First-principles data

When neutral O_i in monoclinic Ga7P3AsSb3 [Cm] (42-atom cell, from the pure elements) is calculated with DFT (r2SCAN), the defect formation energy is -2.10 eV.

We ran PET-MAD-S 1.6 (machine-learned potential) on monoclinic ordered Ga2Se1.5S0.5Te [Cm] and found that its bulk modulus is 27 GPa.

We ran HISS on neutral Va_Ca in tetragonal CaLaZn [I4mm] (27-atom cell) and found that its density of states within about 0.4 eV of the Fermi level is 0.880 states/eV per atom.

When tetragonal ordered Hf0.5Ti0.5Ni4 [P4/m] is calculated with WC, the density of states within about 0.4 eV of the Fermi level is 1.196 states/eV per atom.

When a neutral Si vacancy (next to 4 Ge) in SnGe6Si [Cm] (48-atom cell) is calculated with DFT (r2SCAN) (remark: doubtful: a label or description may not fit the structure that was computed), the mean outward shift of the defect site's first shell of neighbours is -0.526 Å.

We ran hybrid DFT (HSE06) on the (10-10) surface of Nb2Mn3Al [P63/mmc] (12.5 Å film) and found that its density of states within about 0.2 eV of the Fermi level is 0.536 states/eV per atom, its spin polarisation near the Fermi level is -16.49 % and its largest spin moment on one atom is 4.030 μB.

We ran DFT-LDA on Sb substituting for Te in Ga2TeSe [P63mc] (under +0.8% of biaxial strain in the (0001) plane, 1 in 8) and found that its theoretical gap between filled and empty levels is 0.000 eV.

We ran hybrid DFT (HSE06) on Ge_In in orthorhombic ordered In0.25Ga0.5Al0.25As [Amm2] (1 in 8) and found that its theoretical widest gap near the Fermi level is 1.059 eV and its theoretical gap between filled and empty levels is 0.000 eV.

When Zr_Y (site 2 of 3) in monoclinic Y5Ge2O12 [C2/m] (1 in 10) is calculated with DFT (r2SCAN), the density of states within about 0.4 eV of the Fermi level is 0.568 states/eV per atom.

When the (100) surface of NaCd2InS4 [I-42m] (9.0 Å film) is calculated with DFT-LDA (remark: doubtful: it includes the strain energy of another functional's geometry), the surface energy is 0.68 J/m².

We ran HSE12s on rhombohedral ScZrN2 [R-3m] and found that its density of states within about 0.2 eV of the Fermi level is 0.210 states/eV per atom and its mean Fermi velocity is 9.146 10⁵ m/s.

We ran DFT (r2SCAN) on Cr_Ge in A15 V3Ge [Pm-3n] (25% Cr) and found that its density of states within about 0.4 eV of the Fermi level is 1.023 states/eV per atom.